First-principles data

Within DFT-r2SCAN, BaPbLuTaO6 (R3, #146) is found to have a formation energy from the elements of -3.04 eV atom⁻¹.

Gd2CoOsB4 (P21/m, #11) was studied in DFT-r2SCAN, where its largest atom-resolved magnetic moment equals 7.02 Bohr magnetons, its J_s equals 1.55 T, its abs(P(E_F)) equals 46 % and its FM stabilisation energy against the most favourable competing order equals -26 meV per magnetic atom.

SrCuZnAl3 (P-6m2, #187) was studied in DFT-r2SCAN, where its room-temperature resistivity equals 11.0 μΩ·cm.

NaCa3Zr4N8 (R-3m, #166) was studied in DFT-r2SCAN, where its bulk elastic modulus equals 162 GPa.

Within r²SCAN, from the Fermi surface, Re2BeB2 (P4/mbm, #127) is found to have a mean plasma frequency of 3.25 eV.

Within DFT-r2SCAN, IrOs2SbTe5 (Pnma, #62) is found to have a formation energy from the elements of -0.20 eV atom⁻¹.

hexagonal perovskite BaNiO3 (temperature: 900, bands: hse06, carriers: electrons, doping: 19) was studied in strained cells' stresses (r²SCAN+U), where its longitudinal modulus M passed to AMSET equals 138 GPa.

The (100) surface plane of Re6OsIr (Pmm2, #25) was studied in DFT-r2SCAN, where its surface energy σ equals 2.92 J/m^2.